| compound | system | functional | remark | d_min(Hf–O) [Å] | largest bond length d(Hf–O) [Å] | Hf–Cl bond length to the adsorbate [Å] |
|---|---|---|---|---|---|---|
| a-HfO2 with OH coverage of 6.7 nm⁻² | surface Hf atom (bonded to 6 O, and to Cl of the adsorbate; 1.3 Å below the adsorbate-free surface's top heavy atom) beside reacted GeCl4 (split into Cl3Ge (on O) and Cl (on Hf)), surface coverage 0.84 nm⁻² | r2SCAN+rVV10 | one small patch, and a learned potential made the glass; other products may be lower | 2.01 | 2.34 | 2.51 |